Computed values

According to r2SCAN+rVV10, PaBr2Cl2 [Cmmm, orthorhombic] has a sizes of spin moments (with spin-orbit coupling, Pa) of 0.84 μB.
According to r2SCAN+rVV10, PaGdTe4 [Imm2, orthorhombic] has a sizes of spin moments (with spin-orbit coupling, Gd) of 7.06 μB, a sizes of spin moments (with spin-orbit coupling, Pa) of 0.78 μB and a net spin moment (with spin-orbit coupling) of 8.00 μB per formula unit.